| crystal | space group | case | theory | substitutional energy [eV] |
|---|---|---|---|---|
| orthorhombic CuGe3As4 | Pmn2_1 | P(As) (site 1 of 3), sublattice concentration 1/16 | HSE06 | -0.08 |